First-principles data

r²SCAN predicts that the Ba-Au-Ga compound BaAu5Ga2 (Immm) has a width of hyperbolic range of 0.00 eV and a mean interband ε2 from 800 to 2500 nm of 37.
r²SCAN gives the gadolinium yttrium oxide GdYO2 (P63/mmc) a mean Bader charge (Gd) of 0.77 e, a mean Bader charge (Y) of 2.20 e and a mean Bader charge (O) of -1.48 e.
r2SCAN shifted to the HSE06 gap predicts that the barium cerium fluoride Ba2CeF8 (C2/m) has an onset of direct absorption at 1 per μm of 4.17 eV, a computed onset above band gap of 0.12 eV, an onset of direct absorption at 10 per μm of 4.38 eV, a direct absorption at 589 nm of 0.00 per μm and an efficiency of an ideal solar cell 0.5 μm thick by direct absorption of 0.0 %.
r²SCAN gives Ba21Si2O5 (Fd-3m) a volume of 42.4 Å³/atom.